Computed values

crystal	functional	result
cubic TiIr₃(100) on top of cubic TaN(100)	r²SCAN+rVV10	work of separation per unit area 4.51 J/m2; minimum atom–atom distance between film and substrate 2.38 Å; work function of TiIr₃ minus that of TaN 2.08 eV
F-43m ZnTe(110) on P21/m HfS3(001)	r²SCAN+rVV10	work of separation per unit area 0.217 J/m2; minimum atom–atom distance between film and substrate 3.72 Å; interface dipole potential 0.0479 eV